We ran r²SCAN on BaEu2Si3O10 in P21/m and found that its per-atom electron population of the occupied Ba(5p) states is 5.9, its VBM-referenced center of mass of the occupied Ba 5p partial DOS is -10.76 eV, its per-atom electron population of the occupied Eu(5d) states is 1.1, its VBM-referenced center of mass of the occupied Eu 5d partial DOS is -3.20 eV, its per-atom electron population of the occupied Eu(4f) states is 6.2 and its VBM-referenced center of mass of the occupied Eu 4f partial DOS is -0.91 eV.
When La2O2(O2) in C2/m is calculated with r²SCAN, the per-atom electron population of the occupied La(5d) states is 1.1, the VBM-referenced center of mass of the occupied La 5d partial DOS is -2.20 eV, the per-atom electron population of the occupied La(4f) states is 0.2, the VBM-referenced center of mass of the occupied La 4f partial DOS is -1.28 eV, the per-atom electron population of the occupied O(2p) states is 4.5 and the VBM-referenced center of mass of the occupied O 2p partial DOS is -2.08 eV.
When FePdCl5 in C2/c is calculated with r2SCAN+U+rVV10, the per-atom electron population of the occupied Fe(3d) states is 5.9, the VBM-referenced center of mass of the occupied Fe 3d partial DOS is -5.90 eV, the per-atom electron population of the occupied Pd(4d) states is 8.7, the VBM-referenced center of mass of the occupied Pd 4d partial DOS is -1.71 eV, the per-atom electron population of the occupied Cl(3p) states is 5.4 and the VBM-referenced center of mass of the occupied Cl 3p partial DOS is -2.49 eV.
When CsNi(CN)2Br in I4/mmm is calculated with r²SCAN, the per-atom electron population of the occupied N(2p) states is 3.7, the VBM-referenced center of mass of the occupied N 2p partial DOS is -4.56 eV, the per-atom electron population of the occupied Br(4p) states is 5.7 and the VBM-referenced center of mass of the occupied Br 4p partial DOS is -1.71 eV.